{"compound": "amorphous SiO₂ with 4.1 OH groups/nm²", "system": "C atom (in a molecule with no bond to the surface; bonded to 2 H, N and C; one of 2 alike) of intact adsorbed HNEt2, coverage = 0.69/nm2", "method": "r2SCAN ΔSCF on r2SCAN+rVV10 geometries", "remark": "its lab check passed, but had no case like this; one small patch, and a learned potential made the glass; the surface is metastable, as it has a lower form; at best metastable, as a reacted form is lower", "C 1s core ionization energy (relative to the vacuum level of the surface with no adsorbate, calibrated using one experimental peak) [eV]": 291.13}